Calculated properties

compound & space group & method & remark & energy of mixing from MnAl and MnZn in the P4/mmm structure [meV/atom] \\
\hline
Mn2AlZn & P4/mmm & RPA@PBEsol & doubtful: it includes the strain energy of another functional's geometry & -3.407 \\